{"formula": "Ti3O5", "case": "(001) surface slab, ca. 10 Å thick, outermost titanium exchanged for tungsten", "xc": "DFT-PBEsol", "mean density of states in a window of roughly ±0.2 eV centred on EF [states/eV per atom]": 0.489}